Simulation summary

Crystal & Space group & Case & Theory & Remark & Result \\
\hline
wurtzite-type AlN with dysprosium substituted on 16.7% of the cation sites & - & zero external stress, random alloy modelled by one Al$_{40}$Dy$_8$N$_{48}$ SQS & LDA & not checked against measurements & unit-cell edge length a 3.204 Å; c-axis lattice constant 5.041 Å \\
diamond (C) & - & vacancy, spin-polarized, total moment 3 μB at charge state -1 and 2 μB at charge state -2 & r²SCAN & from an extrapolated curve; such barriers missed their lab check, and real ones can be far lower & classical activation energy for electron capture at charge -1, from the CC diagram 0.03 eV \\
beta-Ga2O3 & C2/m & As on O's site, threefold (two tetrahedral Ga neighbors) O site, charge -1, As relaxed off the site, no free-carrier scattering, 1e20 defects/cm³, axes b < c < a & r²SCAN + T-matrix and Boltzmann transport & this method missed its lab check on dopants that give free carriers; the defect's scattering is probably a little low & a-axis phonon thermal conductivity at 300 K 11.1 W/m-K; phonon thermal conductivity in the b direction at 300 K 16.2 W/m-K; κ$_{ph}$ (⊥ ab, T = 300 K) 14.0 W/m-K \\
gas-phase dissociation MeCp → C5H4 (SMILES [C]1C=CC=C1) + CH3 & - & parent molecule: methylcyclopentadienyl radical & PBE0-D3(BJ)//ωB97X-D3(BJ) & not checked against measurements & bond dissociation energy at 0 K 4.46 eV \\
NH$_2$/NH-terminated β-Si$_3$N$_4$(0001) with 6.0 NH$_2$ nm⁻² and 6.0 NH nm⁻² & - & surface N atom (bonded to 2 Si, and to Zr of the adsorbate; 1.4 Å below the adsorbate-free surface's top heavy atom) beside the adsorbed product of the step N-H* + ZrCl4 → N-ZrCl3* + HCl, at a coverage of 0.67/nm² & PBEsol ΔSCF on r²SCAN+rVV10 geometries & its lab check passed, but had no case like this; the product may have lower forms & N 1s core-electron binding energy (CEBE) from the adsorbate-free substrate's vacuum level on a scale anchored to one measured line 400.10 eV; N 1s chemical shift referenced to the substrate's own N 1s line -0.45 eV \\
gaseous Sn(vinyl)4⁺ & - & doublet, cation of: tetravinyltin & ωB97X-D3(BJ) & - & zero-point energy 4.539 eV \\
AlN with 25% cation-site Sc doping in the layered-hexagonal (h-BN-type) phase, layers held planar & - & ε$_{xx}$ = ε$_{yy}$ = -1% referred to the wurtzite phase's (0001) plane, one SQS realization, Al$_{36}$Sc$_{12}$N$_{48}$ & r²SCAN+rVV10 & not checked against measurements & unit-cell edge length a 3.188 Å; c-axis lattice constant 4.513 Å \\
amorphous In-Zn oxide (In:Zn = 1:2) & - & O atom (bonded to 2 In and 2 Zn; 2.70 Å from the defect) at an O vacancy holding one H (charge +1; as H on metal; the missing O was bonded to 4 In; nearest metals In at 1.9 Å, In at 2.2 Å, In at 2.5 Å, Zn at 2.9 Å and In at 2.9 Å) & LAK on r²SCAN geometries & such values missed their lab check; a learned potential made the glass & ¹⁷O QCC (C_Q) -0.88 MHz \\
cubic AlZr$_3$ & #221 & antisite Zr on the Al sublattice & PBEsol + dilute-defect thermodynamics with r²SCAN vibrations & not checked against measurements & log10 of the equilibrium defect concentration per lattice site at 400 °C in the stoichiometric crystal -5.8; base-10 logarithm of the equilibrium number of defects per lattice site at 400 °C in off-stoichiometric material with 0.2 at.% excess aluminum -9.0; base-10 logarithm of the equilibrium number of defects per lattice site at 400 °C in off-stoichiometric material with 0.2 at.% excess zirconium -2.7 \\
low-density non-crystalline InGaZnO$_4$ (mass density 5.53 g/cm³) & - & Zn atom (neighbours O at 1.99, 2.01, 2.01 and 2.05 Å; nearest metal Ga at 2.87 Å; 1.87 Å from the defect) at an O vacancy (charge +1; the missing O was bonded to 1 In, 1 Ga and 1 Zn; nearest metals Ga at 1.7 Å, Zn at 1.9 Å, In at 2.3 Å, Ga at 2.8 Å and Ga at 3.3 Å) & LAK on r²SCAN geometries & not checked against measurements; a learned potential made the glass; the isotropic part lacks core polarization; this form is never the stable one in HSE06 & isotropic ⁶⁷Zn hyperfine coupling constant 37.3 MHz; principal value of A(⁶⁷Zn) with the smallest magnitude 27.9 MHz; ⁶⁷Zn hyperfine tensor eigenvalue of second-largest magnitude 33.9 MHz; principal ⁶⁷Zn hyperfine coupling constant of largest magnitude 50.1 MHz \\
N on O's site in amorphous In-Ga-Zn oxide (In:Ga:Zn = 1:4:1) & - & charge +1, as N bonded to an O, with O bonded to Ga at 2.05 Å, Ga at 2.20 Å, In at 2.25 Å, and N bonded to Zn at 1.95 Å, Zn at 1.96 Å, In at 2.14 Å & r²SCAN & a learned potential made the glass & r(O–N) 1.540 Å; maximum harmonic wavenumber ν̃_max of the defect atoms, host held fixed 751 cm⁻¹; net atomic charge of that O from Bader analysis -0.93 e; net atomic charge of that N from Bader analysis -0.89 e \\
C in place of one Ta atom 0.8 Å below the Si-terminated TaSi2(10-12) surface & - & C relaxes off the site & r²SCAN+rVV10 on rescaled rev-vdW-DF2 geometries & the same calculation in rev-vdW-DF2 missed its lab check on pure metals; metastable, as a structure with a displaced host atom lies over 1 eV lower; reference state: a host atom moved far off its site; reference state: metastable, as the impurity lies lower away from the site & segregation energy ΔE$_{seg}$ referenced to a like site 4.2 Å beneath the surface (negative values favour this site) -1.53 eV \\
alpha-quartz O$_2$Si & - & C-for-O substitution, charge 0, C1 symmetry, atom: the defect's C, with 2 Si as neighbours & RPBE at r²SCAN's lattice & - & Einstein wavenumber ν̃_E in the stiffest direction with the remaining atoms held fixed 990 cm⁻¹ \\
free-standing (101) slab of polar orthorhombic (Pca21) ZrO$_2$ with 16 cation layers & - & polar axis along c, clean surfaces, labeled by the as-cut polarization & r²SCAN+rVV10 & not checked against measurements; the film left that phase as it relaxed, and what it became depends on the search & mean bond length in cation plane 13 from the P+ surface 2.141 Å; mean bond length in cation plane 14 from the P+ surface 2.143 Å; mean bond length in cation plane 15 from the P+ surface 2.105 Å; mean bond length in cation plane 16 from the P+ surface 2.081 Å \\
aqueous cleavage of the As-O bond of As(OH)2-OAs(OH)2 (a cluster model of the native oxide of a III-V compound of As) by H2O2 (keeping its O-O bond) & - & explicit solvation by 3 further H2O, 1 mol dm⁻³ etchant, associative mechanism as an alternative to the lowest route found & r²SCAN-D4/SMD//B3LYP-D4 & this method missed its lab check & activation free energy at 25 °C (largest rise from the reactants or any earlier minimum) 81.4 kJ/mol \\
reaction SiH2Cl2* → SiH2Cl* + Cl* on Si-terminated CoSi2(111) precovered with 6.3 CH2CHCH2 per nm² & - & 1.12 nm² of surface per periodic cell & harmonic transition-state theory on r²SCAN+rVV10//rev-vdW-DF2 & the same calculation in rev-vdW-DF2 missed its lab check on clean surfaces' barriers; the layer rearranges into a higher form than its reference, and a lower one may exist; the search may have missed a lower arrangement of the layer; only an estimate, as no saddle converged & log₁₀ of the reaction probability per gas-surface collision at 300 °C, without blocking by the layer -66.9 \\
an extra K atom in silicon-rich hydrogenated amorphous silicon nitride (SiN:H) with 13% H & - & Fermi level at mid-gap & DD-PBE0 on r²SCAN geometries & not checked against measurements; the glass is a bond-switching model & q of the most stable charge state 1 e \\
amorphous Al3O3N & - & reaction Al-O + H2O → Al-OH + H-O of one molecule with one Al-O bond, at one 1.72 Å bond picked as typical, with the attacked Al bonded to 3 O and 1 N, and the leaving O to 3 Al at angles of 109° and 144° to the bond & transition-state theory on r²SCAN+rVV10 & not checked against measurements; a learned potential made the glass; other bonds change too; includes the molecule's move from another atom, where it may react more easily; rough, as the saddle's unstable mode wasn't resolved; the attacked bond doesn't fully break; no tunnelling or back reaction & log₁₀(k$_0$/s⁻¹) at 25 °C, with the zero-point term absorbed into the prefactor k$_0$ 14.0; log₁₀(k$_0$/s⁻¹) at 400 °C, with the zero-point term absorbed into the prefactor k$_0$ 13.6; log₁₀(k$_0$/s⁻¹) at 900 °C, with the zero-point term absorbed into the prefactor k$_0$ 13.5 \\
reaction Rh(acac)3(g) + 6 chd(g) → Rh(s) + 11/2 C6H6(g) + 6 CH3C(CH2)OH(g) & - & acac: acetylacetonate, chd: 1,3-cyclohexadiene & ωB97M(2) with measured sublimation enthalpies & the same calculation in ωB97M-V missed its lab check & ΔH(298 K) of reaction -1.15 eV \\
Si in place of Hf at the 180° domain wall on (010) in polar orthorhombic (Pca21) Hf0.5Zr0.5O2 & - & with the tetragonal pattern kept and the polar layers in register, cations ordered in planes that alternate along c, charge 0, defect at (0, 0, 0) of the non-polar parent's cell, one defect per 53 Å² of wall, wall moving with oxygen staying in its cation tetrahedron & HSE06 on r²SCAN+rVV10 geometries & not checked against measurements & intrinsic domain-wall motion barrier (no defect) for the same wall area 0.145 eV \\
OH-terminated amorphous Ta$_2$O$_5$ (4.7 OH nm⁻²) & - & inhibitor layer of butylphosphonic acid (bound by BuPO3H2 + OH* → PC4H10O3* + H2O), grafting density 0.8 molecules/nm², 1.27 nm² simulation cell & r²SCAN+rVV10 & one patch of a glass that a learned potential made; sensitive to the site; the slab has a lower form & energy of the highest occupied electronic state of the slab with respect to the vacuum level -6.73 eV; E$_{LUMO}$ of the slab relative to E$_{vac}$ -2.95 eV \\
HNEt2 adsorbed on hydroxylated α-Al2O3(0001), with 15.3 bridging OH per nm² & - & associative (non-dissociative) adsorption at 0.73 nm⁻² & r²SCAN+rVV10 & not checked against measurements & E$_{ad}$ (negative values indicate attraction to the surface) -0.73 eV \\
amorphous In-Ga-Zn oxide (In:Ga:Zn = 2:1:2) & - & In atom (neighbours O at 2.06, 2.15, 2.19, 2.19, 2.33 and 2.60 Å; nearest metal Ga at 3.02 Å; 4.52 Å from the defect) at an O vacancy (charge +1; the missing O was bonded to 3 In and 1 Ga; nearest metals Ga at 1.8 Å, In at 2.4 Å, In at 2.4 Å, In at 2.5 Å and Ga at 3.6 Å) & HSE06 on r²SCAN geometries & not checked against measurements; a learned potential made the glass; this method's Ga and In couplings were 30 to 70% too small in two measured radicals; the isotropic part lacks core polarization; this form is never the stable one in HSE06 & ¹¹⁵In isotropic hyperfine coupling constant 95.0 MHz; smallest-magnitude principal value of the ¹¹⁵In hyperfine tensor 94.0 MHz; intermediate-magnitude principal value of the ¹¹⁵In hyperfine tensor 95.0 MHz; A$_{max}$(¹¹⁵In) (hyperfine principal value of largest magnitude) 97.0 MHz \\
bixbyite In2O3 & Ia-3 & Re on In's site, in its lowest form at each charge & HSE06 & an unsure charge correction; not checked against measurements & relaxation volume in charge state +3 with the Fermi level at the valence band maximum 1.7 Å3; V$_{rel}$ (q = +3, E$_F$ = CBM) 19.5 Å3 \\
formation of iPr-amd* and SiH$_2$* from SiH$_2$N(C(CH$_3$)(NCH(CH$_3$)$_2$))(CH(CH$_3$)$_2$)* on the (111) surface of copper & - & iPr-amd: N,N'-diisopropylacetamidinate & rev-vdW-DF2 & not checked against measurements & ΔE$_r$ (each adsorbed species calculated separately) 0.54 eV \\
amorphous Ga-Zn mixed oxide with a molar Ga-to-Zn ratio of 2:1 & - & O atom (neighbours Ga at 1.80 Å (which has 4 O), Zn at 1.90 Å (3 O), Zn at 1.93 Å (4 O); 2.47 Å from the defect) at interstitial H (charge -1; as H on metal; nearest metals Zn at 1.6 Å, Zn at 1.7 Å, Zn at 2.4 Å, Zn at 2.8 Å and Ga at 3.5 Å) & LAK ΔSCF on r²SCAN geometries & not checked against measurements; a learned potential made the glass; usually not the lowest form at this charge; includes a lasting rearrangement of the glass; without the cell's charged background, about 0.2 eV higher per unit of positive charge & ΔBE(O 1s) relative to the O mean in the defect-free film -0.41 eV \\
amorphous oxide with a metal composition of In:Ga:Zn = 4:1:1 & - & hydroxyl's O at interstitial H (charge +1) & HSE06 on r²SCAN geometries & such values missed their lab check; a learned potential made the glass; some sites aren't minima in HSE06; some sites include a lasting rearrangement of the glass & ¹⁷O C_Q magnitude (mean of 16 sites) 4.76 MHz; unsigned ¹⁷O QCC (C_Q), min. over 16 sites 2.89 MHz; greatest magnitude of C_Q = e²qQ/h for ¹⁷O among 16 sites 6.11 MHz; site-to-site variation in the absolute ¹⁷O quadrupole coupling constant C_Q (1σ, 16 sites) 0.90 MHz; size of the quadrupole coupling C_Q of ¹⁷O (mean over the 3 sites where it's bonded to 2 In) 4.98 MHz; mean absolute nuclear quadrupole coupling constant C_Q of oxygen-17 across the 5 sites bonded to 2 indium and 1 zinc neighbours 4.43 MHz \\
Ge-I & - & complex formed by a H interstitial defect and substitutional Al, experimental lattice constants, q = 0 & r²SCAN & - & Bader effective charge of an individual Ge atom at a distance of 4.3 Å from the defect center -0.01 e; Ge Bader charge averaged over 3 atoms located 4.4 Å from the center of the defect 0.00 e; Bader effective charge of an individual Ge atom at a distance of 4.5 Å from the defect center 0.00 e; Bader effective charge of an individual Ge atom at a distance of 5.8 Å from the defect center 0.00 e \\
interstitial O in amorphous In-Ga-Zn oxide (In:Ga:Zn = 2:1:1) & - & at a site where it rests at charge 0 as a peroxide ion, with O bonded to In at 2.12 Å, In at 2.22 Å, and O bonded to Zn at 2.01 Å, In at 2.16 Å, Fermi level at the conduction band minimum, against ½O2 & HSE06 (relaxed in HSE06) & a learned potential made the glass; not checked against measurements, and a related check on crystals missed; one site in one model & E$_{form}$, charge state 0 0.55 eV; E$_{form}$, charge state -1 0.79 eV; E$_{form}$, charge state -2 -0.23 eV \\
an isolated pair of neutral Ba and Bi atoms & - & lowest electronic state found & scalar-relativistic r²SCAN & - & splitting between the two lowest-energy electron configurations found (R = 0.4 Å) 0.02 eV; splitting between the two lowest-energy electron configurations found (R = 0.45 Å) 0.21 eV; splitting between the two lowest-energy electron configurations found (R = 0.5 Å) 0.10 eV; splitting between the two lowest-energy electron configurations found (R = 0.8 Å) 0.31 eV; splitting between the two lowest-energy electron configurations found (R = 0.9 Å) 0.25 eV; splitting between the two lowest-energy electron configurations found (R = 1 Å) 0.83 eV \\
2H-MoSe$_2$ & #194 & Sb-for-Se substitution, using elemental reference phases for the atomic chemical potentials & HSE06 & not checked against measurements & formation energy with the Fermi level at midgap 1.60 eV; most stable charge state with the Fermi level at midgap -1 e; ΔE$_f$(q = 0) with the Fermi energy at the VBM 2.15 eV; ΔE$_f$(q = -1) with the Fermi energy at the VBM 2.30 eV \\
gas-phase ion-pair dissociation e⁻ + SiOFBr → SiOBr⁺ + F⁻ + e⁻ & - & - & B2GP-PLYP-D3(BJ)//ωB97X-D3(BJ) & not checked against measurements & E$_{th}$ (thermochemical, 0 K) 11.65 eV \\